DFT results

## Y2UOs2 (P4/mbm)
r2SCAN results
calculated band-gap energy: 0.00 eV